- Sn2S2SeTe in P3m1, -0.5% uniaxial strain along [0001]: DFT-LDA electronic density of states near the Fermi level (within about 0.4 eV) 0.272 states/eV per atom